DFT results

| formula | system | theory | remark | quadrupole coupling C_Q of ¹⁷O [MHz] |
|---|---|---|---|---|
| InGaZnO4 (amorphous, low density, 5.53 g/cm³) | O atom (bonded to 3 In and 1 Ga at 1.95 to 2.19 Å), quenched sample no. 3, free of defects | r2SCAN with semicore states | such values missed their lab check; a learned potential made the glass | -2.40 |